Bi₂O(SO₄)₂ in No. 2, free carriers (electrons) by r²SCAN + spin-orbit coupling (remark: The electrons are so heavy that they may hop rather than move in bands, which the calculation assumes) → Seebeck coefficient at 300 K and a carrier concentration of 1e+18 cm⁻³ -658 μV K⁻¹, Seebeck coefficient at 300 K and a carrier concentration of 1e+19 cm⁻³ -460 μV K⁻¹, Seebeck coefficient at 300 K and a carrier concentration of 1e+20 cm⁻³ -260 μV K⁻¹, Seebeck coefficient at 300 K and a carrier concentration of 1e+21 cm⁻³ -58 μV K⁻¹
ordered Hg₀.₅Cd₀.₅Te in No. 122, positive charge carriers (holes) by r²SCAN + spin-orbit coupling (remark: The undoped crystal's own electrons and holes change the coefficient by 10 μV/K or more up to 10¹⁸ per cm³ at 300 K, up to 10¹⁹ at 600 K and up to 10¹⁹ at 900 K, and the second set's often at heavier doping and lower temperature too. Those values, of which some even have their sign reversed, hang on the gap, and on giving electrons and holes the same relaxation time. r2SCAN usually makes a gap too narrow. HSE06 gives these bands a gap of 0.48 eV) → Seebeck coefficient at 300 K and a carrier concentration of 1e+18 cm⁻³ 316 μV K⁻¹, Seebeck coefficient at 300 K and a carrier concentration of 1e+19 cm⁻³ 252 μV K⁻¹, Seebeck coefficient at 300 K and a carrier concentration of 1e+20 cm⁻³ 94 μV K⁻¹, Seebeck coefficient at 300 K and a carrier concentration of 1e+21 cm⁻³ 28 μV K⁻¹
Ca₂Pd(PO₄)₂ in No. 12, positive charge carriers (holes) by r²SCAN + spin-orbit coupling (remark: The holes are so heavy that they may hop rather than move in bands, which the calculation assumes) → Seebeck coefficient at 300 K and a carrier concentration of 1e+18 cm⁻³ 775 μV K⁻¹, Seebeck coefficient at 300 K and a carrier concentration of 1e+19 cm⁻³ 577 μV K⁻¹, Seebeck coefficient at 300 K and a carrier concentration of 1e+20 cm⁻³ 377 μV K⁻¹, Seebeck coefficient at 300 K and a carrier concentration of 1e+21 cm⁻³ 171 μV K⁻¹
ordered Mg₀.₇₅Cd₀.₁₂₅Zn₀.₁₂₅O in No. 123, positive charge carriers (holes) by r²SCAN + spin-orbit coupling → Seebeck coefficient at 300 K and a carrier concentration of 1e+18 cm⁻³ 516 μV K⁻¹, Seebeck coefficient at 300 K and a carrier concentration of 1e+19 cm⁻³ 318 μV K⁻¹, Seebeck coefficient at 300 K and a carrier concentration of 1e+20 cm⁻³ 123 μV K⁻¹, Seebeck coefficient at 300 K and a carrier concentration of 1e+21 cm⁻³ 29 μV K⁻¹